HfZrO4 (space group Pc), La on Hf's site next to a vacancy of O, polar orthorhombic phase, Hf and Zr in alternate (001) planes, charge +2, spin 1/2, on the O site with 2 Hf and 1 Zr at a mean 2.11 Å, about C1 symmetry, nucleus: O with 2 Hf at 2.05 to 2.12 Å and 1 Zr at 2.16 Å, 2.68 Å from the atom with the most spin by DFT-HSE06 (remark: the defect's images may have set the spin's place) → PAW-sphere p spin population of the atom 0.037 electrons
amorphous 1:3:2 indium-gallium-zinc oxide, Zn atom (bonded to 5 O; to 4 O without the defect; 2.67 Å from the defect) at interstitial H (charge +1; as a hydroxyl; nearest metals Ga at 2.3 Å, Zn at 2.4 Å, Zn at 2.4 Å, Ga at 2.7 Å and Zn at 2.7 Å) by LAK on r²SCAN geometries (remark: such values missed their lab check; a learned potential made the glass) → ⁶⁷Zn NQCC (C_Q) 12.7 MHz